Computed values

transition-state theory on RPBE with PBEsol's prefactor run on isolated Ru adatom on 1 ML pseudomorphic Co/Ru(0001) (remark: not checked against measurements; the adatom is metastable, as it's lower once it enters or rearranges the surface; it's partly embedded in the top layer; the program warned about an electronic state; functionals disagree on its spin; the added element's arrangement is assumed; only a scale, as the barrier is under 3 kT) finished: rate per path of hopping in the easiest direction (250 °C) = 5.5e+11 s⁻¹, rate per path of hopping in the easiest direction (400 °C) = 9.3e+11 s⁻¹
B2GP-PLYP-D3(BJ)//ωB97X-D3(BJ) run on gas-phase dissociative ionization e⁻ + SnH2(NMe2)2 → SnH(NMe2)2⁺ + H + 2 e⁻ (remark: not checked against measurements) finished: thermochemical threshold energy at 0 K = 9.10 eV
PBEsol + Landauer transport run on C40 VSi2(0001) / 7 atomic planes of Ta-terminated rock-salt TaN(111) / C40 VSi2(0001) junction, films in order from the bottom, supercell of 3/7/3 surface cells, strained ≤ 3.1% to match, close-packed rows of each film at 18° then 18° to those of the film below (remark: the same calculation in r2SCAN missed its lab check on sharp joins of pure metals; an idealized interface) finished: specific resistance = 4.82 fΩ m², mean electron reflection probability = 66.1 %, Landauer conductance per area = 0.1372 ×10¹⁵ S/m²
transition-state theory on optB88-vdW//r²SCAN+rVV10 run on amorphous HfO2 with 6.7 OH per nm², reaction [C4H9S]* + Ru(EtCp)2 → EtCp* + [C4H9S]Ru(EtCp) (Ru(EtCp)2 = bis(ethylcyclopentadienyl)ruthenium) at a full inhibitor layer of butanethiol (bound by BuSH + OH* → C4H9S* + H2O; 3.3 per nm²), less one molecule per cell,, 1.19 nm² cell, gas at 10 Pa (remark: not checked against measurements; a lower path may exist; from a constrained structure, not a true saddle; one patch of a glass that a learned potential made; the constraint may raise the top; the separated products may be too high; the true top may be higher; with estimated vibrations) finished: log10 of the net rate per site in s⁻¹, ignoring competing reactions (150 °C) = -33.6, log10 of the net rate per site in s⁻¹, ignoring competing reactions (250 °C) = -27.0, log10 of the net rate per site in s⁻¹, ignoring competing reactions (350 °C) = -23.0
ωB97X-D3(BJ) run on gaseous IrBr2⁻, triplet, anion of: iridium dibromide finished: zero-point energy = 0.036 eV
r²SCAN+rVV10 run on normal-density amorphous SiO2 generated by bond switching, reaction Si-O + NH3 → Si-NH2 + H-O of one molecule with one Si-O bond, at the top of the barrier, for one 1.63 Å bond picked for a low TS, first shell of attacked Si: 4 O, of leaving O: 2 Si, angle at that O: 131° (remark: the glass is a bond-switching model) finished: Bader charge of the attacked Si = 3.23 e, Bader charge of the leaving O = -1.54 e, Bader charge of the molecule's N = -1.50 e, Bader charge of the transferred H = 0.57 e
r²SCAN+rVV10 run on MoCl5 adsorbed on an amorphous Si2N2O surface terminated with 1.7 NH2, 3.4 OH and 3.4 NH groups per nm², intact molecule, surface coverage 0.85 nm^-2 (remark: one small patch, and a learned potential made the glass; the surface is metastable, as it has a lower form; a bond of the surface opens) finished: shortest bond from adsorbate Mo to surface N = 1.91 Å, shortest hydrogen bond (N-H···Cl, from the surface's H to the acceptor) = 2.00 Å, largest change in Mo-Cl bond length on adsorption = 0.284 Å
DFT-PBEsol run on adatom of tantalum on the D022-ordered Al3Ta(101) surface terminated by aluminum, bulk-terminated, minimum-surface-energy termination (remark: the same calculation in r2SCAN missed its lab check on pure metals' adatoms; its lowest form is Ta on Al's site plus Al adatom; a lower path may exist; this ideal face wouldn't be stable in equilibrium) finished: migration barrier (along [010]) = 1.52 eV, activation energy of diffusion, formation plus migration (along [010], stoichiometric crystal at 300 °C) = 1.77 eV, saddle-point energy relative to the unreconstructed defect (along [010]) = 0.54 eV, migration barrier (across [010]) = 2.43 eV, activation energy of diffusion, formation plus migration (across [010], stoichiometric crystal at 300 °C) = 2.68 eV, saddle-point energy relative to the unreconstructed defect (across [010]) = 1.45 eV
r²SCAN+rVV10 run on (2×1) Ge(100) with one chlorine atom chemisorbed on each atom of the surface dimers, etch step (*Ge)2(*GeCl)GeCl + H2O(g) + H2O(g) → (*Ge)2(*GeCl)Ge(OH) + HCl(g) + H2O(g) (H2O replacing Cl, with a second H2O as the proton's relay), 1.28 nm² surface cell finished: change in the cell's outward dipole (after the step, with any gaseous product gone, from the surface before the step) = 0.08 e Å
RPBE//r²SCAN+rVV10 run on O-covered Re(0001) (8.6 O atoms per nm² on the terrace), etch step *ReO + *O → ReO2(g) (the Re is an adatom, and takes O from the terrace), 1.05 nm² surface cell (remark: not checked against measurements) finished: reaction energy (to the adsorbed product in its lowest form found) = -0.29 eV
hybrid DFT (HSE06) run on C3≡Si• dangling bond near the SiO2/4H-SiC(11-20) interface, d = 0.8 Å into 4H-SiC from interface 1 (remark: one site in one model; this method failed its lab check) finished: transition level above valence band of 4H-SiC (+1/0) = 1.57 eV, transition level below conduction band of 4H-SiC (+1/0) = 1.56 eV, transition level above valence band of amorphous SiO2 (+1/0) = 3.98 eV, transition level below conduction band of amorphous SiO2 (+1/0) = 3.49 eV, transition level above valence band of 4H-SiC (0/-1) = 2.82 eV, transition level below conduction band of 4H-SiC (0/-1) = 0.31 eV
rev-vdW-DF2 run on H penetration TS at RuAl(100) (Al-terminated), H coverage 1.4 atoms/nm², between the most stable subsurface sites at depths of up to 2.15 Å and 2.15–4.3 Å finished: largest displacement of a host atom = 0.21 Å, strain energy of the host lattice = 0.32 eV